Formula & Symmetry & Functional & Remark & Energy relative to the fluorite structure [meV/atom] \\
\hline
anatase HfO2 & I41/amd & r2SCAN & doubtful: it includes the strain energy of another functional's geometry & -67.10 \\
m-O2Zr & - & PBE & doubtful: it includes the strain energy of another functional's geometry & -70.72 \\
CeO2 & I41/amd & LDA & - & 259.2 \\